DFT results

monoclinic Ce2AuS4 [No. 12] by r2SCAN+rVV10 -> formation energy per atom -1.73 eV per atom
monoclinic VAsO2Br [No. 11] by r2SCAN+U -> formation energy per atom -1.39 eV per atom
Mg3Ag2Zn2Ga4 [P-3m1] by r²SCAN -> formation energy per atom -0.07 eV per atom
cubic Nb4Zn2C [No. 227] by r²SCAN -> formation energy per atom -0.29 eV per atom
CsSi(P2O7)F [P21] by r²SCAN -> formation energy per atom -2.65 eV per atom
LiSrN [Pnma] by r²SCAN -> formation energy per atom -0.61 eV per atom
orthorhombic Zr3CoN [No. 63] by r²SCAN -> formation energy per atom -0.96 eV per atom
IrCuZn3 [C2/m] by r²SCAN -> formation energy per atom -0.17 eV per atom
rhombohedral MnIr2Al4 [No. 166] by r²SCAN -> formation energy per atom -0.85 eV per atom
Ti2Ni3Sn2 [R3m] by r²SCAN -> formation energy per atom -0.46 eV per atom
Rb4NaCu3F12 [I4/mmm] by r²SCAN -> formation energy per atom -2.50 eV per atom
Rb2NiPd2S4 [Fmmm] by r²SCAN -> formation energy per atom -0.87 eV per atom
MgHfRhIr [F-43m] by r²SCAN -> formation energy per atom -0.92 eV per atom
tetragonal Na4MgIn3 [No. 115] by r²SCAN -> formation energy per atom -0.19 eV per atom
tetragonal FeRu4Ga3 [No. 139] by r²SCAN -> formation energy per atom -0.28 eV per atom
monoclinic Sc4CoSb [No. 15] by r²SCAN -> formation energy per atom -0.50 eV per atom